1. cubic sodium antimonide: revM06 calculated minimum direct energy gap 2.675 eV [expt.: Na3Sb (α, P63/mmc): band gap 1.1 eV]
2. Al₅C₃N (P6₃mc), +1% (0001) biaxial strain: AK13 calculated minimum direct energy gap 2.068 eV
3. MgZnSe₂ (P-4m2): PBEsol+U calculated minimum direct energy gap 1.792 eV
4. Al₂BAs₃ (I-4m2): DSH calculated minimum direct energy gap 1.622 eV
5. In2Al3P5 (I-4m2): DFT-LDA calculated minimum direct energy gap 1.454 eV
6. ZrP₂O₆F₂ (P-3m1), +2% (0001) biaxial strain: TASK calculated minimum direct energy gap 5.446 eV
7. HfSn₃SSe₇ (P3m1), -2.4% (0001) biaxial strain: B3LYP calculated minimum direct energy gap 1.993 eV
8. SnPS₃ (R-3), uniaxial strain ∥ [11-20]: -3%: DD-r2SCANH (remark: doubtful: the cells may differ in a second way, such as a distortion that only some of them made, so their differences needn't come from the stated change) calculated minimum direct energy gap 2.505 eV